Computed values

amorphous Ga-Zn oxide (Ga:Zn = 1:1), O atom (of those within 4 Å) whose 1s level changes most at an O vacancy (charge 0) | r2SCAN (remark: such values missed their lab check; a learned potential made the glass; some sites include a lasting rearrangement of the glass) | ⟨abs(C_Q)⟩ of ¹⁷O over 4 sites bonded to 3 Ga: 5.54 MHz | average absolute ¹⁷O quadrupole coupling constant C_Q for the 6 sites where O is bonded to 1 Ga and 2 Zn: 5.02 MHz | average absolute ¹⁷O quadrupole coupling constant C_Q for the 5 sites where O is bonded to 1 Ga and 3 Zn: 2.91 MHz